{"formula": "zinc telluride", "xc": "PBEsol+D3", "total energy with respect to the P63mc structure (form 1) [meV per atom]": -2.49}